Compound; Symmetry; System; Functional; Remark; Result
4H-SiC; P63mc; Al on Si's site next to Mg on Si's site, 4H polytype, charge 0, spin 3/2, on the hexagonal site of Si and the quasi-cubic site of Si, about Cs symmetry, nucleus: C with 2 Si at 1.83 Å, 1 Al at 1.96 Å and 1 Mg at 2.10 Å, with the most spin; r²SCAN on HSE06 geometries; -; Voronoi spin population of the atom 0.537 electrons
a single Nb adatom on Ni(111); -; -; RPBE; -; "adatom–Ni bond length (shortest) at the lowest-barrier diffusion transition state 2.23 Å; Δz from the clean surface's topmost atom, at the saddle point of the hop with the lowest activation energy 1.68 Å; net Bader charge at the saddle point of the lowest-energy hopping path 0.83 e; magnitude of the Hirshfeld atomic spin population N↑ − N↓ of the adatom at the easiest hop's saddle point 0.38 μ_B"
amorphous InGaZnO4 (cooled at 3 K/ps); -; "O atom (bonded to 1 In, 1 Ga and 2 Zn; 3.80 Å from the defect) at an O vacancy (charge +2; the missing O was bonded to 3 Ga; nearest metals Ga at 1.6 Å, Ga at 2.1 Å, Ga at 2.7 Å, Ga at 2.7 Å and In at 3.2 Å)"; r2SCAN meta-GGA; "such values missed their lab check; a learned potential made the glass; includes a lasting rearrangement of the glass"; "C_Q (e²qQ/h) of ¹⁷O -3.09 MHz; quadrupolar asymmetry 0.88"
C_O + H near the interface of amorphous SiO2 on amorphous InGaZnO4; -; 2.5 Å deep in a-InGaZnO4, measured from interface 2; HSE06 hybrid DFT; one site in one model; "total spin magnetic moment (q = +2) 1 μ_B; Hirshfeld spin on the main spin-bearing atom, C, q = +2 0.41 μ_B"
extra nickel atom in amorphous SiOₓ where x = 1.5; -; q = +1, E_F = E_g/2 above the VBM, average of the lowest-energy sites of all cells; r2SCAN meta-GGA; "not checked against measurements; the glass is a bond-switching model"; "insertion energy relative to bulk Ni 2.72 eV; solution energy with a gas-phase Ni atom as reference -1.87 eV"
the reaction Cu(acac)2* + H* → Cu(acac)* + Hacac* on Al/Cu-terminated θ-CuAl2(101); -; Hacac: acetylacetone (enol), acac: acetylacetonate; r²SCAN+rVV10//rev-vdW-DF2; "the same calculation in rev-vdW-DF2 missed its lab check; the path may rise further; the barrier may be far too high, as the path may not begin at the reactant's lowest pose; only an estimate, as no saddle converged"; E_TS − E_IS, with the reactants adsorbed separately as the initial state 1.50 eV
Bi/Sc co-doped CaTiO3 perovskite (4 Bi replacing Ca and 4 Sc replacing Ti per 8 f.u.); -; one SQS, stress-free, space group Cc; r²SCAN+rVV10; not checked against measurements; "Bi-site ECoN 5.8; largest Bi displacement magnitude u_max from ideal positions 0.57 Å; mean Ti–X distance (X = bonded atom) 1.942 Å; minimum first-shell bond length R_min of Ti 1.827 Å; Ti-site ECoN 5.4; largest Ti displacement magnitude u_max from ideal positions 0.28 Å"
gas-phase reaction Si(CH3)4 + PH3 → CH3Si(CH3)2PH2 + CH4; -; -; PW6B95-D3(BJ)//ωB97X-D3(BJ); the same calculation in ωB97M-V missed its lab check on activation energies; activation enthalpy ΔH‡ at 298 K for the singlet pathway from isolated reactants 277.3 kJ/mol
gas-phase ligand transfer SiH2Br2 + SiH4 → SiH3Br + SiH3Br; -; -; transition-state theory with Eckart tunneling on CCSD(T)//ωB97X-D3(BJ); "not checked against measurements; its basis overbinds saddles with such heavy atoms, so the barrier is probably too low"; "log10 of the high-pressure-limit rate constant (cm³ molecule⁻¹ s⁻¹) at 100 °C -38.4; log10 of the high-pressure-limit rate constant (cm³ molecule⁻¹ s⁻¹) at 200 °C -32.9; log10 of the high-pressure-limit rate constant (cm³ molecule⁻¹ s⁻¹) at 300 °C -29.3; log10 of the high-pressure-limit rate constant (cm³ molecule⁻¹ s⁻¹) at 400 °C -26.8"
Ag adatom on freestanding monolayer 1T-HfS2; -; -; r²SCAN+rVV10 + SOC; "a shallow level, mostly set by the cell's size; depends on the cell's size; such values missed their lab check"; "trap level E_t − E_v (+1/0) 1.34 eV; trap depth E_c − E_t (+1/0) 0.22 eV; ε(+1/0) − E_vac -5.30 eV"
glassy Ga2O3; -; "O atom (neighbours Ga at 1.92 Å (which has 4 O), Ga at 2.00 Å (4 O), Ga at 2.01 Å (5 O), Ga at 2.34 Å (5 O); 2.07 Å from the defect) at an O vacancy (charge +2; the missing O was bonded to 3 Ga; nearest metals Ga at 1.7 Å, Ga at 2.1 Å, Ga at 2.8 Å, Ga at 3.1 Å and Ga at 3.6 Å)"; r²SCAN with half a core hole; "such values missed their lab check; a learned potential made the glass; includes a lasting rearrangement of the glass"; "ΔE_onset (O K-edge XAS, relative to the same atom without the defect) -0.38 eV; ΔE_centroid (O K-edge XAS, relative to the same atom without the defect) -0.58 eV"
non-crystalline Al2O3 carrying 7.2 OH per nm² of surface; -; "C atom (in a molecule with no bond to the surface; bonded to 3 H and C; one of 4 alike) of intact adsorbed SiH3(NiPr2), areal coverage of 0.90 per square nanometer"; HSE06 ΔSCF on r²SCAN+rVV10 geometries; "its lab check passed, but had no case like this; one small patch, and a learned potential made the glass; the surface is metastable, as it has a lower form"; E_B(C 1s) (adsorbate-free surface E_vac = 0, calibrated to one experimental line) 290.11 eV